Calculated properties

Q: What does r2SCAN give for Cd substituting for Ga in Ta4ZnGaC2 (space group P-6m2) (1 in 4)?
A: The substitution energy E_sub is 0.9 eV.

Task: estimate the HSE06 result for the point defect Cr_Ge in CuInGeO4 (space group Cc) (1 in every 4 substituted) (remark: doubtful: it includes the strain energy of another functional's geometry).
Answer: substitution energy E_sub -0.2 eV

Q: What does r2SCAN+SOC give for the point defect In_Pd in CaPd2Zn2 (space group P4/mbm) (1 in every 12 substituted) (remark: doubtful: it includes the strain energy of another functional's geometry)?
A: The substitution energy E_sub is 1.5 eV.

Task: estimate the HSE06+D3(BJ) result for the point defect Sb_Se (site 1 of 4) in Ti2NbMoSe8 (space group P1) (1 in every 32 substituted) (remark: doubtful: it includes the strain energy of another functional's geometry).
Answer: substitution energy E_sub 2.6 eV

Q: What does r2SCAN+D3(BJ)-ATM give for the point defect Hg_Ga in GaAl5Sb6 (space group R3) (1 in every 4 substituted) (remark: doubtful)?
A: The substitution energy E_sub is 1.1 eV.

Q: What does PET-OMAD-S+D3(BJ) (machine-learned potential) give for the point defect Mg_Zn in chalcopyrite ZnSnAs2 (space group I-42d) (1 in every 8 substituted)?
A: The substitution energy E_sub is -0.4 eV.

Task: estimate the HSE06 result for the point defect Ti_Hf in HfFeZn4 (space group F-43m) (1 in every 4 substituted) (remark: doubtful: it includes the strain energy of another functional's geometry).
Answer: substitution energy E_sub 0.5 eV

Task: estimate the r2SCAN result for the point defect Pb_Na in NaAg3ZrSe4 (space group P-43m) (1 in every 4 substituted).
Answer: substitution energy E_sub 3.2 eV

Q: What does MACE-MPA-0 (machine-learned potential) give for La substituting for Nb in KNbO3 (space group Pm) (1 in 6)?
A: The substitution energy E_sub is 2.0 eV.

Task: estimate the SevenNet-0 (machine-learned potential) result for Cl substituting for S (next to 2 Mo and 1 W) in a sheet of WMoS2Se2 (1 in 12).
Answer: substitution energy E_sub 0.0 eV

Task: estimate the HSE06 result for the point defect S_As (site 2 of 3) in In8As3Sb5 (space group Cm) (1 in every 9 substituted) (remark: doubtful).
Answer: substitution energy E_sub 0.0 eV

Q: What does HSE06 give for Te substituting for As in Cs2In2As2O (space group C2/m) (1 in 8) (remark: doubtful: it includes the strain energy of another functional's geometry)?
A: The substitution energy E_sub is 0.2 eV.

Task: estimate the HSE06 result for the point defect P_Ru in Ba2LaRuO6 (space group P-1) (1 in every 4 substituted) (remark: not the ground state).
Answer: substitution energy E_sub -2.9 eV

Task: estimate the rev-vdW-DF2 result for the point defect Bi_Zr (site 2 of 3) in Zr3S2Te4 (space group P3m1) (1 in every 12 substituted) (remark: doubtful: it includes the strain energy of another functional's geometry).
Answer: substitution energy E_sub 3.7 eV

Task: estimate the rSCAN result for the point defect S_As (site 1 of 2) in Al4As3Sb (space group I-42m) (1 in every 15 substituted) (remark: doubtful: it includes the strain energy of another functional's geometry).
Answer: substitution energy E_sub 0.5 eV

Task: estimate the HSE06 result for Ti substituting for Sc (12-fold site) in Sc5Pd4Si6 (space group C2/m) (1 in 10).
Answer: substitution energy E_sub 0.7 eV

Q: What does vdW-DF-cx give for the point defect Mo_Nb (site 1 of 2) in NbS3-I (space group P-1) (1 in every 8 substituted) (remark: doubtful: it includes the strain energy of another functional's geometry)?
A: The substitution energy E_sub is 1.6 eV.

Q: What does HSE06 give for the point defect Li_Au (8-fold site) in MgAu6 (space group P4/mmm) (1 in every 24 substituted)?
A: The substitution energy E_sub is -0.8 eV.

Q: What does r2SCAN give for the point defect Al_In (site 2 of 2) in In4Ga2P3Sb3 (space group P1) (1 in every 8 substituted)?
A: The substitution energy E_sub is -0.3 eV.

Task: estimate the MS-B86bl result for the point defect I_Te (next to 3 Mg and 1 Zn) in MgZn2SeTe2 (space group P3m1) (1 in every 18 substituted) (remark: doubtful: it includes the strain energy of another functional's geometry).
Answer: substitution energy E_sub 0.8 eV

Q: What does HSE06 give for the point defect Ga_Al (12-fold site) in CoAg2Al2 (space group I4mm) (1 in every 10 substituted) (remark: doubtful)?
A: The substitution energy E_sub is 0.2 eV.

Task: estimate the rMS-RPBEl result for the point defect In_Ca in CaCl2 (space group P42/mnm) (1 in every 8 substituted) (remark: doubtful: it includes the strain energy of another functional's geometry).
Answer: substitution energy E_sub 5.1 eV

Task: estimate the MACE-MPA-0 (machine-learned potential) result for the point defect Y_La in LaPtBN (space group P4/nmm) (1 in every 8 substituted).
Answer: substitution energy E_sub 0.2 eV

Task: estimate the r2SCAN+rVV10 result for the point defect Cu_Mn in Cs2MnSnTe4 (space group P-1) (1 in every 4 substituted) (remark: doubtful: it includes the strain energy of another functional's geometry).
Answer: substitution energy E_sub 1.7 eV